DFT results

## distorted, bare (100) slab of cubic TaN, surface Ta atom (bonded to 5 N, and to Si of the adsorbate; 0.5 Å below the adsorbate-free surface's top heavy atom) beside intact adsorbed SiF4, adsorbate coverage of 0.65 per nm²
r²SCAN ΔSCF on r²SCAN+rVV10 geometries results
remark: its lab check passed, but had no case like this; the thin slab distorts; the surface is metastable, as it has a lower form; partly dissociated, with a bond stretched by over 18%; the slab is probably too thin, so it may be 0.4 eV off; its calibration, in a metal, may not carry over
Ta 4f7/2 binding energy (referenced to the Fermi level, calibrated to one measured line): 23.76 eV

## unsupported 8-cation-layer (011) slab cleaved from ferroelectric o-ZrO2 (Pca21), polar axis along c, each face with 1 × (2 N substituted for 3 O) per 38 Å² surface cell
r²SCAN+rVV10 results
remark: the same calculation in HSE06 missed its lab check; the k-mesh can miss a band edge
ionization energy from the bulk VBM at the positive polar surface: 6.37 eV

## A-lanthanum oxide, nitrogen on the oxygen site, spin magnetic moments of 0 and 1 μB in charge states +5 and +4, respectively
DFT-r2SCAN results
remark: an unsure charge correction; such values missed their lab check
energy released on relaxing charge state +5 from the equilibrium geometry of charge state +4 to its own: 1.05 eV
mean number of phonons emitted (Huang–Rhys factor) on relaxing in charge state +5 from the charge +4 geometry: 33
effective phonon energy ħΩ in charge state +5, along the +5/+4 configuration coordinate: 26 meV
energy released on relaxing charge state +4 from the equilibrium geometry of charge state +5 to its own: 1.32 eV
mean number of phonons emitted (Huang–Rhys factor) on relaxing in charge state +4 from the charge +5 geometry: 43
effective phonon energy ħΩ in charge state +4, along the +5/+4 configuration coordinate: 26 meV

## hydroxylated bixbyite In2O3(111), with 3.4 bridging OH per nm², Br atom (bonded to In of the surface; accepting an H bond from O) of reacted HBr (split into Br (on In) and H (on O)), coverage 0.56 per nm²
r²SCAN+rVV10 results
remark: other products may be lower
adsorbate–surface Br–In bond length: 2.65 Å
H···A contact length of the accepted hydrogen bond (D = O): 2.52 Å
height above the topmost non-hydrogen atom of the adsorbate-free surface: 0.9 Å